monoclinic ZrO$_{2}$ [P2$_{1}$/c], Hg at the Zr position (Hg$_{\mathrm{Zr}}$), charge -1, spin 1/2, about C1 symmetry, nucleus: Hg with 6 O at 2.12 to 2.43 Å, part of the defect, 2.2 Å from the atom with the most spin / PBEsol on HSE06 geometries (remark: this charge is never the stable one; the isotropic part lacks core polarization) / ¹⁹⁹Hg isotropic hyperfine coupling constant A$_{iso}$ -754 MHz / anisotropic ¹⁹⁹Hg hyperfine constant b (A∥ = a + 2b) -116 MHz
α-quartz SiO2 [P3221], Hg on Si's site, charge -1, spin 1/2, about C2 symmetry, nucleus: Hg with 4 O at 1.98 to 2.20 Å, part of the defect and with the most spin / r2SCAN on HSE06 geometries (remark: the isotropic part lacks core polarization) / ¹⁹⁹Hg isotropic hyperfine coupling constant A$_{iso}$ 695 MHz / anisotropic ¹⁹⁹Hg hyperfine constant b (A∥ = a + 2b) 94.6 MHz